Simulation summary

formula; space group; method; remark; random-phase-approximation (RPA) formation energy [eV/atom]
GaInBa₂O₅; Imma; the RPA on formation and cohesion (on r²SCAN's orbitals); from fcc In; -2.52